Calculated properties

* reactant complex of the gas-phase reaction Zr(N(CH3)2)4 + SiH(NH2)3 → ZrH(N(CH3)2)3 + Si(NH2)3(N(CH3)2), singlet; second reactant: a molecular model of a hydride on nitride; surface modeled: silicon nitride: ωB97X-D3(BJ) distance between the Zr and N atoms whose bond is broken in the reaction 2.05 angstrom, Zr-N Mayer bond order (bond broken by the reaction) 0.95, distance between the Si and H atoms whose bond is broken in the reaction 1.48 angstrom, Si-H Mayer bond order (bond broken by the reaction) 0.95, zirconium–hydrogen distance for the bond that the reaction forms 3.87 angstrom, zirconium-hydrogen bond order from Mayer analysis for the bond that the reaction forms 0.00
* the first transition state in the aqueous cleavage of the Zr-N bond of ZrF3-NHZr(OH)3 (a cluster model of the oxidised surface of a nitride of Zr) by HF with H3O⁺, 3 further explicit waters, etchant at 1 mol/L, its parts already together, a path on which the metal first binds the new group; at this point: Zr-F forms: B3LYP-D4/C-PCM length of the Zr–N bond to the leaving group 2.270 angstrom, modulus of the imaginary frequency ωi 122 cm-1, length of the forming Zr–F bond 3.057 angstrom, ∠(forming bond, bond to LG) 67 °
* second transition state in the aqueous cleavage of the Zr-N bond of ZrF3-NHZr(OH)3 (a cluster model of the oxidised surface of a nitride of Zr) by HF2⁻, 3 further explicit waters, etchant at 1 mol/L, a path on which the metal first binds the new group; at this point: Zr-F forms: B3LYP-D4/C-PCM length of the Zr–N bond to the leaving group 2.188 angstrom, modulus of the imaginary frequency ωi 109 cm-1, length of the forming Zr–F bond 3.462 angstrom, ∠(forming bond, bond to LG) 67 °
* first transition state in the aqueous cleavage of the Zr-N bond of ZrF3-NHZr(OH)3 (a cluster model of the oxidised surface of a nitride of Zr) by F⁻, 3 further explicit waters, etchant at 1 mol/L, a path on which the metal first binds the new group; at this point: Zr-F forms: B3LYP-D4/C-PCM length of the Zr–N bond to the leaving group 2.252 angstrom, modulus of the imaginary frequency ωi 114 cm-1, length of the forming Zr–F bond 3.167 angstrom, ∠(forming bond, bond to LG) 87 °
* gaseous Zr(N(CH3)2)4: PBE0-D3(BJ) d(Zr-N), central atom to ligand 2.051 angstrom, IAO partial charge of the central Zr atom 1.39 e, atoms-in-molecules (AIM) charge of the central Zr 2.39 e
* the gas-phase reaction Zr(N(CH3)2)4 + HOSiH2OSiH2OH → Zr(OSiH2OSiH2OH)(N(CH3)2)3 + HN(CH3)2, second reactant: a molecular model of a pair of neighbouring silanols; surface modeled: silica: ωB97X-D3(BJ) r(Zr–N) of the reacting bond in the first reactant 2.05 angstrom, Mayer bond index for the Zr-N bond that reacts in the first reactant 0.90, q(Zr) (Hirshfeld, reactant 1) 0.67 e, H–O interatomic distance for the bond undergoing reaction in the second reactant 0.97 angstrom, MBO of the reacting H–O bond in reactant 2 0.93
* the first transition state in the aqueous cleavage of the Zr-N bond of Zr(OH)3-NH2 (a cluster model of the oxidised surface of a nitride of Zr) by HF with H3O⁺, 3 further explicit waters, etchant at 1 mol/L, its parts already together, a path on which the metal first binds the new group; at this point: Zr-F forms: B3LYP-D4/C-PCM length of the Zr–N bond to the leaving group 2.311 angstrom, modulus of the imaginary frequency ωi 105 cm-1, length of the forming Zr–F bond 2.961 angstrom, ∠(forming bond, bond to LG) 65 °
* gaseous Zr(NMe2)3(acac), acac: acetylacetonato: PBE0-D3(BJ) r(Zr-N) between the central atom and the ligand 2.058 angstrom, smallest Zr-O interatomic distance, central atom to ligand 2.173 angstrom, longest center-to-ligand Zr-O distance 2.186 angstrom, IAO partial charge of the central Zr atom 1.48 e, Q_Bader of the central Zr 2.50 e